melt-quenched amorphous Nb0.55Ga0.45O2.05 by r2SCAN+rVV10 (remark: a learned potential made the glass) → specific heat capacity in the harmonic approximation at 100 K 0.205 kJ/(kg K), specific heat capacity in the harmonic approximation at 150 K 0.305 kJ/(kg K), specific heat capacity in the harmonic approximation at 200 K 0.383 kJ/(kg K), specific heat capacity in the harmonic approximation at 250 K 0.441 kJ/(kg K), specific heat capacity in the harmonic approximation at 300 K 0.486 kJ/(kg K), specific heat capacity in the harmonic approximation at 400 K 0.545 kJ/(kg K)
melt-quenched amorphous O0.6Ga0.4, niobium-on-gallium substitution, site-averaged by HSE06 (remark: this method failed its lab check; a learned potential made the glass; often metastable) → (0/+1) thermodynamic transition level above the valence band edge 3.80 eV, (0/+1) thermodynamic transition level below the conduction band edge -0.03 eV, (−1/0) thermodynamic transition level above the valence band edge 4.24 eV, (−1/0) thermodynamic transition level below the conduction band edge -0.47 eV, (−1/+1) thermodynamic transition level above the valence band edge 3.95 eV, (−1/+1) thermodynamic transition level below the conduction band edge -0.18 eV
amorphous La71Hf20Al9 oxide by r²SCAN (remark: a learned potential made the glass) → ε(0) 22.404
amorphous Hf53Al47 oxynitride with 20% N by r2SCAN+rVV10 (remark: a learned potential made the glass) → dielectric constant (electronic part) 4.26, static permittivity εs 17.3
melt-quenched amorphous O0.6667Ge0.3333, interstitial fluorine atom, mean of the individual site values, EF at the valence band top, Δμ = 0 relative to the F2 molecule by HSE06 (remark: this method failed its lab check; a learned potential made the glass) → E_form for charge state 0 -0.34 eV, E_form for charge state -1 1.48 eV
melt-quenched amorphous Sb0.39Se0.27S0.34 by r2SCAN+rVV10 (remark: a learned potential made the glass) → static permittivity εs 24.9
melt-quenched amorphous Al0.78B0.1Li0.07Si0.05O1.455 by r2SCAN+rVV10 (remark: a learned potential made the glass) → specific heat capacity in the harmonic approximation at 500 K 1.06 kJ/(kg K), specific heat capacity in the harmonic approximation at 600 K 1.12 kJ/(kg K)
melt-quenched amorphous O0.7143Ta0.2857, copper-on-tantalum substitution, site-averaged by HSE06 (remark: this method missed its lab check; a learned potential made the glass) → -3 → -2 charge transition level above the valence band top, atoms fixed in the relaxed structure of charge state -3 0.50 eV, vertical transition level (-3 → -2), depth below the conduction band minimum 4.38 eV, -4 → -3 charge transition level above the valence band top, atoms fixed in the relaxed structure of charge state -4 2.92 eV, vertical transition level (-4 → -3), depth below the conduction band minimum 1.96 eV
melt-quenched amorphous As0.15Te0.33Se0.26S0.26 by r2SCAN+rVV10 (remark: a learned potential made the glass) → density (d) 4.468 g cm⁻³, modulus of elasticity 15.908 GPa, average coordination number 2.211, mean bond distance 2.470 angstrom, formation energy 0.062 eV atom⁻¹
melt-quenched amorphous SiCaYOxNy (Si:Ca:Y = 66:21:13, O:N = 71:29) by r2SCAN+rVV10 (remark: a learned potential made the glass; this method failed its lab check; its conductivities tend to be low) → κAF at 600 K 1.05 W m-1 K-1
melt-quenched amorphous As0.14Sb0.36Se0.5 by r2SCAN+rVV10 (remark: a learned potential made the glass) → specific heat capacity in the harmonic approximation at 500 K 0.262 kJ/(kg K), specific heat capacity in the harmonic approximation at 600 K 0.263 kJ/(kg K)
amorphous Si68Al23Ca9 oxide by r²SCAN (remark: a learned potential made the glass) → ε(0) 5.450